Calculated properties

Task: estimate the HISS result for In on Si's site next to Sn on Si's site in diamond cubic Si in Fd-3m (net spin 1 μB at charge 0 and 0 μB at charge -1) (remark: the pair isn't bound at some charges; such values missed their lab check).
Answer: emission FWHM at 0 K for electron capture in charge state 0 0.16 eV and PL FWHM (0 K, hole capture, initial charge -1) 0.14 eV

Q: What does optB86b-vdW on r2SCAN geometries give for Be migration by the vacancy mechanism in ZrN in Fm-3m (on Zr's site, paired with a vacancy of Zr) (remark: the same calculation in r2SCAN missed its lab check)?
A: The diffusion activation energy at constant vacancy concentration is 2.96 eV.

Q: What does harmonic transition-state theory on RPBE//rev-vdW-DF2 give for AlF3* → AlF2* + F* on Pt(111)?
A: The decadic logarithm of the forward rate coefficient in s⁻¹ at 200 °C is 0.1, the decadic logarithm of the forward rate coefficient in s⁻¹ at 300 °C is 2.3, the decadic logarithm of the forward rate coefficient in s⁻¹ at 400 °C is 3.9, the common logarithm of the rate constant of the back reaction in s⁻¹ per site, at 300 °C and unit coverages is 11.6 and the base-10 logarithm of the reactive sticking coefficient at 300 °C is -10.9.

Q: What does r2SCAN on HSE06 geometries give for Al_{Si}–O_{N} in sinoite (disilicon dinitride oxide) (charge -1, spin 1/2, about C1 symmetry, nucleus: N with 3 Si at 1.73 to 1.74 Å, 2.73 Å from the atom with the most spin) (remark: this charge is never the stable one)?
A: The ¹⁴N quadrupole coupling constant e²qQ/h is -2.02 MHz and the N↑ − N↓ in the atom's Voronoi cell is 0.052 electrons.

Task: estimate the ωB97M-V/SMD//B3LYP-D4 result for the aqueous cleavage of the Ta-O bond of TaO(OH)2-OTaO(OH)2 (a cluster model of Ta2O5) by H3PO4 (no further explicit waters, etchant at 1 mol/L, a path on which the metal first binds the new group) (remark: this method missed its lab check; the metal has fewer neighbors than in many solids, so may react far more easily than its film; the metal may hold too few waters; ωB97M-V's barriers on metals are below measured ones; forms with a further bridge, which can be much lower, were left out).
Answer: ΔG‡ at 25 °C (maximum rise in G from the reactants or any prior minimum) 64.8 kJ/mol and log10 of the per-bond transition state theory rate in s⁻¹ at 25 °C in 1 M etchant 1.4

Q: What does r2SCAN give for Sn on C's site next to interstitial C in C in Fd-3m (charge -2, Cs symmetry, local vibrational mode: the 5th highest of 6 found about its light atoms, mostly of atoms other than the defect's C) (remark: the defect has a further local mode, which wasn't calculated)?
A: The fraction of the mode's kinetic energy on a nearby C atom (3rd largest contribution among 3 such atoms) is 0.02.

Task: estimate the r2SCAN result for an O atom (bonded to 1 In, 1 Ga and 1 Zn; 3.28 Å from the defect) at an O vacancy (charge 0; the missing O was bonded to 2 In, 1 Ga and 1 Zn; nearest metals Zn at 1.5 Å, Ga at 1.6 Å, In at 2.7 Å, In at 2.7 Å and Zn at 3.2 Å) in a-In–Ga–Zn–O with cation ratio In:Ga:Zn = 2:1:2 (remark: not checked against measurements; a learned potential made the glass; with the core hole its sign may differ).
Answer: O 1s binding energy shift in the initial-state approximation, relative to the O mean in the pristine film -0.06 eV and O 1s binding energy shift in the initial-state approximation, relative to the same atom without the defect 0.01 eV

Q: What does r2SCAN give for N diffusion along the coincidence interface of Mo(110) with bcc Ta(110) (domain matching at 9:8 surface unit cells, 19.5° twist, Ta carrying strains of 1.1% and 1.1%) (remark: this method missed its lab check; an idealized interface; metastable, as the host can rebuild around the defect; the defect probably lies lower away from the interface; an atom of the conductor has entered the other material)?
A: The migration activation energy Em of the N interstitial along [-111] is 1.47 eV and the migration activation energy Em of the N interstitial along [1-12] is 1.51 eV.

Task: estimate the LDA result for Mn on the Si site at the (101) twin boundary in MnP-type NiSi (0.99 solutes per nm² of boundary) (remark: a lower structure may exist).
Answer: magnetic moment of the Mn solute 3.49 Bohr magnetons

Q: What does DD-RSH-CAM give for Cr on Al's site in InAl3P4 in P-43m (an ordered alloy) (remark: less sure for a partly filled d or f shell; this method missed its lab check)?
A: The (0/-) thermodynamic transition level above the valence band edge is 1.05 eV and the (0/-) thermodynamic transition level below the conduction band edge is 1.50 eV.

Q: What does r2SCAN+rVV10//rev-vdW-DF2 give for cyclo[CH2CH2CHCHCH]* dissociation to CpH* and H* over Si/Ti-terminated Ti5Si3(0001) (remark: the same calculation in rev-vdW-DF2 missed its lab check; run without spin, with rev-vdW-DF2's change with spin added; the program warned about an electronic state)?
A: The activation energy (Ea) relative to the adsorbed reactant state is 0.84 eV.

Q: What does rev-vdW-DF2 give for the band of the bend of OH bonded to two Hf (mixed with the Hf-O stretch of OH bonded to Hf; the 5th highest in wavenumber of 7 such; one mode per cell) at the reacting site before the step O-H* + O-Hf(OH)3* → (O)2Hf(OH)2* + H2O (earlier: HfCl4 binds at O-H and loses Cl as HCl, then H2O replaces the grafted group's Cl with OH, releasing HCl (three times)) on hydroxylated monoclinic HfO2(-111), with 2.3 terminal OH and 2.3 bridging OH per nm² (1.3 nm² cell) (remark: not checked against measurements)?
A: The IR intensity per cell with the field normal to the surface is 110 km/mol.

Task: estimate the HSE06 on r2SCAN geometries result for an O atom (of a hydroxyl; neighbours Zn at 1.97 Å (which has 4 O), In at 2.14 Å (6 O); H at 1.004 Å; 1.0 Å from the defect) at interstitial H (charge -1; as a hydroxyl; nearest metals Zn at 2.3 Å, In at 2.5 Å, Zn at 2.6 Å, In at 2.8 Å and In at 2.8 Å) in a-In–Ga–Zn–O with cation ratio In:Ga:Zn = 2:1:3 (remark: such values missed their lab check; a learned potential made the glass; it may ionize in a larger cell; metals trap two of the electrons, and in HSE06 such forms are almost never as stable as charge +1).
Answer: oxygen-17 quadrupolar coupling C_Q 5.43 MHz and asymmetry parameter of the nuclear quadrupole interaction 0.12

Q: What does HSE06 give for Ca_{Al}–H_{i} in corundum (aluminum(III) oxide) (most stable configuration of each charge state) (remark: the supercell may bias an open shell's anisotropy; not checked against measurements)?
A: The ∂E^f/∂ε_biax, (001) plane, tensile ε > 0, q = +1, EF = VBM is -316 meV/%, the rate of change of the formation energy with uniaxial-stress tensile strain along [100], q = +1, Fermi energy at the valence band edge, lowest value over orientations is -146 meV/% and the maximum strain derivative of the defect formation energy over orientations, uniaxial tension along [100], charge state +1, Fermi level at the VBM is -66 meV/%.

Task: estimate the r2SCAN result for the Ta_{Zr} defect in monoclinic zirconium(IV) oxide in P21/c (overall spin moment 0 μB when the defect charge is +1, 1 μB when it is 0) (remark: such values missed their lab check).
Answer: relaxation energy in charge state +1, from the equilibrium geometry of charge state 0 0.67 eV, Huang–Rhys factor S for relaxation in charge state +1 from the geometry of charge state 0 11, ħω_eff, charge state q = +1, along the +1/0 configuration coordinate 50 meV and ħω_eff, charge state q = 0, along the +1/0 configuration coordinate 43 meV

Task: estimate the r2SCAN result for an additional B atom in a-Ti35Al15N50 (single supercell, highest saddle of the minimax percolating path, d(N) = 1.36 Å, d(Ti) = 2.14, 2.21, 2.40 Å, ZPE-uncorrected) (remark: not checked against measurements; the glass itself settled at a saddle, which makes this unsure; for H in metallic glasses such barriers are mostly above the measured ones; a learned potential made the glass).
Answer: activation energy of permeation per B atom, w.r.t. α-rhombohedral B 2.31 eV

Task: estimate the LAK on r2SCAN geometries result for an O atom (bonded to 3 Ga at 1.87 to 1.95 Å) in Ga2O3 in the amorphous state (pristine structure from quench run 7) (remark: such values missed their lab check; a learned potential made the glass).
Answer: oxygen-17 quadrupolar coupling C_Q 5.18 MHz

Task: estimate the HSE06 on r2SCAN geometries result for an interstitial Ir in p-OSG (SiCOH), CH3/Si = 2/3 (mean of per-cell minimum-energy sites) (remark: not checked against measurements; the glass is a bond-switching model).
Answer: (2+/+) thermodynamic transition level above the valence band edge 0.13 eV, (+/0) thermodynamic transition level above the valence band edge 3.55 eV and (0/-) thermodynamic transition level above the valence band edge 4.76 eV

Q: What does non-spin-polarized r2SCAN+rVV10//rev-vdW-DF2 in VASP give for the reaction CH3CHNCH3* → CH3CNCH3* + H* on η2-CuAl(001) (remark: the same calculation in rev-vdW-DF2 missed its lab check; these minima needn't be the lowest)?
A: The Ea,fwd (from the adjacent pre-TS minimum) is 0.242 eV and the reverse barrier from the local minimum just after the transition state is 0.383 eV.

Task: estimate the r2SCAN on r2SCAN+rVV10 geometries result for the reaction Si-CH3 + CH3OH → Si-OCH3 + CH4 of one molecule with one Si-CH3 bond in organosilicate glass (SiCOH) with one methyl group to each Si (modelled as Si22C22O33H66) (at one 1.85 Å bond picked for a low product, with the attacked Si bonded to 3 O and 1 C, and the leaving C to 3 H and 1 Si at angles of 111°, 111° and 112° to the bond) (remark: the same calculation in r2SCAN+rVV10 missed its lab check on reaction energies; the glass is a bond-switching model).
Answer: reaction energy (relative to the gas-phase molecule and pristine glass, by-product in the gas phase, negative if exothermic) -1.32 eV

Task: estimate the B3LYP-D4/C-PCM with no outer waters result for [Hf(C2H3NO2)(OH)4]2- in aqueous media (distorted octahedral, singlet, ligand bound by 1 O on N and 1 carbonyl O; ligand, in any protonation state: acetohydroxamate).
Answer: maximum harmonic frequency ω_max 3835 cm-1

Q: What does ωB97M-V//r2SCAN+rVV10 give for O2 on fluorinated hex-La2O3(0001), 15.0 F per nm² (intact molecule, surface coverage 0.83 nm^-2) (remark: not checked against measurements; one of several forms of this termination; the surface is metastable, as it has a lower form)?
A: The adsorption energy, negative when adsorption is favourable is -0.17 eV.

Task: estimate the rev-vdW-DF2 on r2SCAN+rVV10 geometries result for the reaction Si-O + NH3 → Si-NH2 + H-O of one molecule with one Si-O bond in TiSi2O6 in the amorphous state (at one 1.66 Å bond between the attacked Si (bonded to 4 O) and the leaving O (bonded to 1 Si and 1 Ti, bond angle 142°), selected for its low transition state) (remark: barely checked against measurements; a learned potential made the glass; other bonds change too; probably about 0.2 eV too low, to judge by coupled cluster on molecules; the search is unsure in glasses with a metal; the highest of 2 saddles; next to no barrier is left with zero-point energy).
Answer: activation energy relative to the molecule's lowest-energy state next to the bond 0.04 eV

Q: What does r2SCAN give for the tetragonal (P42/nmc) phase of Hf0.25Zr0.75O2 doped with Ca on 6.25% of cation sites, with 3.12% of the O sites vacant for charge compensation (zero pressure, one Zr23Hf7Ca2O62 SQS) (remark: the same calculation in r2SCAN+rVV10 missed its lab check; the tetragonal cell is distorted, and is tetragonal only on average)?
A: The total energy difference with respect to the polar Pca2_1 polymorph is -21.5 meV per formula unit.